Computed values

- Cs2Te (Pnma): HSE06+D3 magnetic moment 0.00 μB/atom
- rhombohedral ZrVC<sub>2</sub> (R-3m): DFT (r2SCAN) magnetic moment 0.00 μB/atom
- tetragonal La<sub>8</sub>PdGe<sub>5</sub> (I-4): DFT (r2SCAN) magnetic moment 0.00 μB/atom
- cubic SnS (P2<sub>1</sub>3): DFT (r2SCAN) magnetic moment 0.00 μB/atom
- triclinic Ga<sub>27</sub>As<sub>25</sub>N<sub>2</sub> (P1): DFT (r2SCAN) magnetic moment 0.00 μB/atom
- triclinic Li<sub>3</sub>Cu(SO<sub>4</sub>)<sub>2</sub>·2H<sub>2</sub>O (P1): DFT (r2SCAN) magnetic moment 0.00 μB/atom
- CuAl2O4H (R-3m): r²SCAN+U magnetic moment 0.00 μB/atom
- orthorhombic Fe<sub>3</sub>NiAl<sub>4</sub> (Pmma): DFT (r2SCAN) magnetic moment 0.00 μB/atom
- hexagonal Nb<sub>3</sub>S<sub>4</sub> (P6<sub>3</sub>/m): DFT (r2SCAN) magnetic moment 0.00 μB/atom
- rhombohedral Ni<sub>5</sub>Ir<sub>2</sub>Al<sub>5</sub>GeSi<sub>2</sub> (R3m): DFT (r2SCAN) magnetic moment 0.00 μB/atom
- triclinic Ca<sub>5</sub>MgMn<sub>11</sub>BeP<sub>12</sub> (P1): DFT (r2SCAN) magnetic moment 0.00 μB/atom
- tetragonal TaPt<sub>5</sub>Si (P4/mmm): DFT (r2SCAN) magnetic moment 0.00 μB/atom
- monoclinic Ta<sub>8</sub>Mo<sub>4</sub>SbSe<sub>23</sub> (Cm): r²SCAN+rVV10 magnetic moment 0.00 μB/atom
- monoclinic LiTl<sub>5</sub>Ag<sub>4</sub>S<sub>10</sub> (Pc): r²SCAN+rVV10 magnetic moment 0.00 μB/atom
- rhombohedral GdMg<sub>7</sub>Hg<sub>24</sub>SbTe<sub>31</sub> (R3m): r²SCAN+rVV10 (remark: the magnetic order is undecided) magnetic moment 0.11 μB/atom
- cubic YSc<sub>3</sub>O<sub>6</sub> (Ia-3): hybrid DFT (HSE06) magnetic moment 0.00 μB/atom
- rhombohedral KYO<sub>2</sub> (R-3m): LAK magnetic moment 0.00 μB/atom
- hexagonal HfPd<sub>2</sub> (P6<sub>2</sub>22): r²SCAN+rVV10 magnetic moment 0.00 μB/atom
- Ti4Bi3O2 (P4/mmm): DFT (r2SCAN) magnetic moment 0.00 μB/atom
- tetragonal YCu<sub>16</sub>In<sub>8</sub>B<sub>7</sub>Se<sub>32</sub> (P-4): r²SCANh magnetic moment 0.00 μB/atom
- hexagonal NbS (P-6m2): DFT (r2SCAN) magnetic moment 0.00 μB/atom
- Hf3Ru4Si (P4/mmm): DFT (r2SCAN) magnetic moment 0.00 μB/atom
- RbTaW2Se6 (P-62m): r²SCAN+rVV10 magnetic moment 0.00 μB/atom
- cubic DyTm<sub>3</sub>O<sub>6</sub> (Ia-3): DFT (r2SCAN) (remark: 4f moments left out) magnetic moment 0.00 μB/atom
- cubic SrZn<sub>7</sub>Sc<sub>16</sub>O<sub>32</sub> (P-43m): r²SCANh magnetic moment 0.00 μB/atom
- Tl8Mo3O20(SeO4) (P1): DFT (r2SCAN) magnetic moment 0.00 μB/atom
- rhombohedral CaMg<sub>3</sub>ZnO<sub>5</sub> (R3m): r²SCAN+rVV10 magnetic moment 0.00 μB/atom
- orthorhombic BaCu<sub>6</sub>Si<sub>2</sub> (Cmcm): DFT (r2SCAN) magnetic moment 0.00 μB/atom
- rhombohedral AgIn<sub>27</sub>As<sub>27</sub>I (R3): hybrid DFT (HSE06) magnetic moment 0.00 μB/atom
- rhombohedral InGaSe<sub>3</sub> (R3m): r²SCAN+rVV10 magnetic moment 0.00 μB/atom
- cubic Pd<sub>13</sub>Te<sub>3</sub> (Fd-3m): DFT (r2SCAN) magnetic moment 0.00 μB/atom
- tetragonal ScO(OH) (I4/m): r²SCAN+rVV10 magnetic moment 0.00 μB/atom